Computed values

MACE-MPA-0 (machine-learned potential) run on H6KNaRbRh [P3m1] finished: enthalpy of formation = -0.4 eV atom⁻¹